Calculated properties

RPBE predicts that W substituting for Al at the Σ5 (310)[001] symmetric tilt grain boundary in θ-CuAl2 (one impurity atom per 0.91 nm²) (remark: not checked against measurements) has a segregation energy from a substitutional site in bulk CuAl2 (negative if bound) (most stable site) of -0.50 eV.
DFT (r2SCAN) gives Mn substituting for Cu at the coincidence interface of Al-terminated θ-CuAl2(001) with Ti(0001) (substituting on the most compressed Cu site, one solute atom per 1.08 nm², matched at 3:15 surface cells, rotated by 15°, Ti strained by 0.1% and -3.6%) (remark: not checked against measurements; an idealized interface, with no sites tried inside the Ti; the partner has distorted; the host has moments that may be an artifact; the interface was relaxed in a higher electronic state) a segregation energy from a substitutional site in bulk CuAl2 (negative if bound) of -0.13 eV.
RPBE predicts that Al substituting for Cu at the coincidence interface of Al-terminated θ-CuAl2(001) with N-terminated WC-type TaN(0001) (one antisite atom per 1.08 nm², matched at 3:15 surface cells, rotated by 15°, TaN strained by 0.1% and -3.7%) (remark: not checked against measurements; an idealized interface, with no sites tried inside the TaN) has a segregation energy from a substitutional site in bulk CuAl2 (negative if bound) (most stable site) of -0.59 eV.